DFT results

We ran RPBE//rev-vdW-DF2 on the reaction MoOCl4(g) + 3 HCOOH(g) → Mo(s) + 3 CO2(g) + 4 HCl(g) + H2O(g) (remark: this method missed its lab check, putting depositions too far uphill) and found that its E_elec(products) − E_elec(reactants) is 0.33 eV, its free energy of reaction, ΔG_r, at 200 °C and a partial pressure of 1 bar for each gas is -2.46 eV, its free energy of reaction, ΔG_r, at 300 °C and a partial pressure of 1 bar for each gas is -2.96 eV and its free energy of reaction, ΔG_r, at 400 °C and a partial pressure of 1 bar for each gas is -3.46 eV. We ran RPBE//rev-vdW-DF2 on the reaction RuCp2(g) + 2 HCHO(g) → Ru(s) + 5 C2H2(g) + 2 CO(g) + 2 H2(g) (remark: this method missed its lab check, putting depositions too far uphill) and found that its E_elec(products) − E_elec(reactants) is 10.38 eV, its free energy of reaction, ΔG_r, at 200 °C and a partial pressure of 1 bar for each gas is 5.03 eV, its free energy of reaction, ΔG_r, at 300 °C and a partial pressure of 1 bar for each gas is 4.07 eV and its free energy of reaction, ΔG_r, at 400 °C and a partial pressure of 1 bar for each gas is 3.11 eV.